DFT results

r2SCAN+rVV10 predicts that a (112)-oriented surface of tetragonal ordered Cd₀.₅Zn₀.₅Se [P4̄m2, no. 115] (top layer Se, then CdZn) has a mean in-plane tensile surface stress of 0.4 N/m. r2SCAN predicts that a (001)-oriented surface of tetragonal Na₃PS₄ (top layer 2 S, then Na) has a shift of the outer S atoms toward the vacuum, relative to the slab midplane of 0.10 Å. HSE06 gives sodium vacancy (v_Na) diffusion in rock salt ClNa (singly negative) a migration energy for a single jump over the shortest distance (3.97 Å) of 0.63 eV. r2SCAN+rVV10 with HSE06 band edges gives a missing hydrogen atom in monoclinic C₁₂H₆Li₂O₄ [P2₁/c, no. 14] (4e Wyckoff site, (x, y, z) = (0.5, 0.05, 0.17)) (remark: further charges may be stable) an E_ZPL (electron capture, initial charge +1) of 2.68 eV, a reorganization energy for electron capture by the q = +1 defect of 0.30 eV, a mean phonon energy of the q → q − 1 electron-capture transition with q = +1 of 108 meV, a lower bound on the electron–phonon coupling strength (Huang–Rhys S) for electron capture at defect charge +1 of 2.7, a classical NMP barrier (e⁻ capture, initial charge state +1) of 4.81 eV and an emission maximum assuming radiative electron capture by a center of charge +1 of 2.38 eV. HSE06 predicts that a random alloy of Fe0.75In1.25O3 [R-3c] has a calculated band gap of 3.33 eV. r2SCAN+rVV10 with HSE06 band edges gives a chlorine substitutional on selenium in orthorhombic AsGeSe [Pnna, no. 52] (under the most favorable growth conditions for the defect) a defect formation energy at mid-gap of 1.00 eV. r2SCAN+rVV10 with HSE06 band edges predicts that a fluorine substitutional on selenium in trigonal AgInP₂Se₆ [P3̄1c, no. 163] has a (+/-) defect level above the top of the valence band of 0.80 eV and a (+/-) defect level below the bottom of the conduction band of 0.65 eV. r2SCAN with HSE06 band edges predicts that a fluorine substitutional on oxygen in trigonal CsO₈Se₂Y [P3̄m1, no. 164] (2d site at (1/3, 2/3, 0.09)) (remark: The perfect crystal gains by a distortion that a defect or a carrier set off in another calculation, so it is probably unstable at 0 K, and these numbers are for the undistorted form) has a (0/-) defect level above the top of the valence band of 3.48 eV and a (0/-) defect level below the bottom of the conduction band of 2.68 eV. r2SCAN gives the (100) surface of Mg2CoRh5B2 [P4/mbm] (ending in Rh over Mg) a surface energy γ of 2.22 J m⁻². r2SCAN+rVV10 with HSE06 band edges gives an iron substitutional on copper in orthorhombic BaCuSeTe₂Y [Cmcm, no. 63] a zero-phonon line energy E_ZPL for capture of a hole by the defect with charge 0 of 0.73 eV, a lattice reorganization energy λ (h⁺ capture, initial q = 0) of 0.29 eV, an average phonon energy for hole capture in charge state 0 of 18 meV, a lower bound on the Huang–Rhys factor S for hole capture in charge state 0 of 16.6, a classical nonradiative hole-trapping barrier (defect charge 0 before capture) of 0.16 eV and an emission peak energy for radiative hole capture in charge state 0 of 0.44 eV. r2SCAN predicts that a neutral missing silicon atom in tetragonal As₄CdSi₂Zn [I4̄, no. 82] (Wyck. 2d, frac. coords [0, 0.5, 0.75], Si-rich regime) (remark: ends as another defect, in which one As atom has moved into the empty site) has a net moment change of 0.0 Bohr magnetons. r2SCAN predicts that the (001) surface of TiGeSi [Fdd2] (ending in half a plane of Si over Ti) has a workfunction of 4.12 eV.